compound & space group & method & result \\
\hline
SrAs$_2$O$_6$ & P6$_3$/mcm, No. 193 & r²SCAN & B/G ratio 2.00; speed of sound (longitudinal) 6.50 km/s; transverse wave speed c$_T$ 3.56 km/s; mean acoustic wave velocity 3.97 km/s; T$_D$ 510 K; theoretical minimum κ$_L$ 1.4 W/mK \\
NaWF6 & C2/m & HSE & max abs(m) in W atomic spheres 0.45 Bohr magnetons \\
SnIr$_2$Si & Pmmn, No. 59 & r²SCAN & orbital-resolved DOS at E$_F$ for Ir 5d (eV⁻¹ per Ir atom) 0.25; orbital-resolved DOS at E$_F$ for Sn 5s (eV⁻¹ per Sn atom) 0.038; orbital-resolved DOS at E$_F$ for Sn 5p (eV⁻¹ per Sn atom) 0.18; orbital-resolved DOS at E$_F$ for Si 3p (eV⁻¹ per Si atom) 0.13 \\
LaSbP$_2$ & Cm, No. 8 & r²SCAN & principal component of the electric field gradient at the lanthanum site 9.06 ×10²¹ V/m²; η of the EFG at La 0.21; magnitude of the La quadrupole coupling constant 45.1 MHz; maximum lanthanum nuclear quadrupole resonance (NQR) frequency 9.63 MHz; principal component of the electric field gradient at the antimony site -22.7 ×10²¹ V/m²; η of the EFG at Sb 0.41 \\
BiTi$_3$Te & P2$_1$/m, No. 11 & r²SCAN & density of electronic states at ε$_F$ 0.58 per eV per atom \\
TaP$_2$O$_8$ & Pnma, No. 62 & r²SCAN & cohesive energy including spin-orbit coupling 5.72 eV atom⁻¹ \\
La2Cu3Zn4Ga & P-4m2 & r²SCAN & CIE 1976 lightness 83; CIE a* 4; colour coordinate b* 3; CIE 1976 a,b chroma 5 \\
NaTlGeO4 & Pnma & r²SCAN & average Bader charge of Na 0.88 e; average Bader charge of Tl 1.70 e; average Bader charge of Ge 2.40 e; average Bader charge of O -1.24 e \\